Calculated properties

[ωB97M-V//r²SCAN+rVV10] SiOCH model surface of methylated a-SiO2 (2.8 Si-CH3/nm², 1.4 OH/nm²), reaction O-[C3H9Si]* + Ru(dmpd)2 → O-Ru(dmpd)* + [C3H9Si]dmpd (Ru(dmpd)2 = bis(2,4-dimethylpentadienyl)ruthenium) at a full inhibitor layer of (dimethylamino)trimethylsilane (bound by SiMe3(NMe2) + H* → SiC3H9* + C2H7N; 0.7 per nm²), cell footprint 1.45 nm² (remark: not checked against measurements; from a constrained structure, not a true saddle; one patch of a glass that a learned potential made; the slab may have a lower form): transition-state energy (relative to the separated reactants) = 2.22 eV, activation barrier (from the adsorbed state) = 2.96 eV
[r²SCAN+rVV10] clean Mo(110), reaction Ru(tmm)(CO)3 → C7H5O3Ru* + H* (by C-H scission; Ru(tmm)(CO)3 = tricarbonyl(trimethylenemethane)ruthenium) at a full inhibitor layer of butanal (bound by butanal → C4H7O* + ½ H2; 5.9 per nm²), cell footprint 1.54 nm² (remark: not checked against measurements; a higher saddle may lie on the way; an unconfirmed saddle; the inhibitors move aside, over an unknown barrier): transition-state energy (relative to the separated reactants) = 2.92 eV, activation barrier (from the adsorbed state) = 3.41 eV, shift of the transition-state energy by the inhibitor (inhibited less uninhibited surface, each at its best site) = 8.10 eV